Simulation summary

aqueous Si-N scission with F⁻ as the etching species (SiF$_3$-N(CH$_3$)SiH$_3$ cluster for SiCN), with 3 extra explicit water molecules and 1 M etchant, via an associative route by ωB97M-V/SMD//B3LYP-D4 (remark: this method missed its lab check) => electronic energy of the entrance-channel complex relative to the separated-reactant asymptote -25.9 kJ mol⁻¹, relative electronic energy of the first intermediate (adduct, separated reactants = 0) -97.0 kJ mol⁻¹, electronic energy of transition state 2, where the silicon–oxygen bond forms, relative to infinitely separated reactants -69.6 kJ mol⁻¹, electronic energy of the second intermediate (adduct) relative to the isolated reactants -79.8 kJ mol⁻¹, relative electronic energy of TS3 (transfer of 2 H, separated reactants = 0) -61.4 kJ mol⁻¹, electronic energy change from the isolated reactants to intermediate 3 (adduct) -148.7 kJ mol⁻¹
breaking of the Si-O bond in a cluster model of SiO$_2$, SiF$_3$-OSiH$_3$, on reaction with HF in the aqueous phase, with 2 extra explicit water molecules and 1 M etchant, via an associative route by ωB97M-V/SMD//B3LYP-D4 (remark: this method missed its lab check) => electronic energy of the entrance-channel complex relative to the separated-reactant asymptote -26.8 kJ mol⁻¹, electronic energy of the first transition state (Si–F bond formation with hydrogen transfer) with respect to the isolated reactants -22.1 kJ mol⁻¹, relative electronic energy of the first intermediate (adduct, separated reactants = 0) -52.8 kJ mol⁻¹, ΔE(TS2) relative to separated reactants, Si-O bond formation with H transfer -27.3 kJ mol⁻¹, electronic energy of the second intermediate (adduct) relative to the isolated reactants -60.9 kJ mol⁻¹, relative electronic energy of TS3 (Si-O scission, separated reactants set to zero) -32.9 kJ mol⁻¹